Computed values

* the gas-phase dissociative electron attachment e⁻ + TaMe5 → TaMe4 + CH3⁻: CCSD(T)//ωB97X-D3(BJ) (remark: not checked against measurements; a structure keeps a stray imaginary mode) thermochemical threshold energy at 0 K 2.36 eV
* gas-phase dissociative ionization e⁻ + Sb(vinyl) → Sb⁺ + C2H3 + 2 e⁻: B2GP-PLYP-D3(BJ)//ωB97X-D3(BJ) (remark: not checked against measurements; an atom's spin-orbit lowering may be too small) thermochemical threshold energy at 0 K 11.08 eV
* process CoOF(g) + e⁻ → CoO(g) + F⁺(g) + 2e⁻: PBE0-D3(BJ)//ωB97X-D3(BJ) (remark: not checked against measurements) thermochemical threshold energy at 0 K 22.45 eV
* BHF + H⁻ channel of DEA to gaseous BH2F: r2SCAN-D4//ωB97X-D3(BJ) (remark: not checked against measurements) thermochemical threshold energy at 0 K 3.55 eV
* TeBr⁺ formation from gas-phase TeHBr (e⁻ + TeHBr → TeBr⁺ + H + 2e⁻): CCSD(T)//ωB97X-D3(BJ) (remark: not checked against measurements) thermochemical threshold energy at 0 K 11.23 eV
* reaction Ta(GeH3)Cl4(g) + e⁻ → TaCl4(g) + GeH3⁻(g): PBE0-D3(BJ)//ωB97X-D3(BJ) (remark: not checked against measurements) thermochemical threshold energy at 0 K 0.24 eV
* gas-phase dissociative electron attachment e⁻ + AlHEt2 → AlHEt + C2H5⁻: B2GP-PLYP-D3(BJ)//ωB97X-D3(BJ) (remark: not checked against measurements) thermochemical threshold energy at 0 K 3.51 eV
* gas-phase dissociative ionization e⁻ + GeMe(OMe) → Ge(OMe)⁺ + CH3 + 2 e⁻: CCSD(T)//ωB97X-D3(BJ) (remark: not checked against measurements) thermochemical threshold energy at 0 K 9.27 eV
* gas-phase ion-pair formation e⁻ + Ir(MeCp)(C4H6) → Ir(C4H6)⁺ + MeCp⁻ + e⁻, ligand: butadiene: ωB97M-V//ωB97X-D3(BJ) (remark: not checked against measurements) thermochemical threshold energy at 0 K 10.13 eV
* gas-phase ion-pair process e⁻ + Ga(SiH3)2 → Ga(SiH3)⁺ + SiH3⁻ + e⁻: r2SCAN-D4//ωB97X-D3(BJ) (remark: not checked against measurements) thermochemical threshold energy at 0 K 7.63 eV
* gas-phase dissociative ionization e⁻ + PH2(NMe2) → PH(NMe2)⁺ + H + 2 e⁻: CCSD(T)//ωB97X-D3(BJ) (remark: not checked against measurements) thermochemical threshold energy at 0 K 9.76 eV
* the gas-phase dissociative ionization e⁻ + SnF(OH) → SnF + OH⁺ + 2 e⁻: B2GP-PLYP-D3(BJ)//ωB97X-D3(BJ) (remark: not checked against measurements) thermochemical threshold energy at 0 K 17.05 eV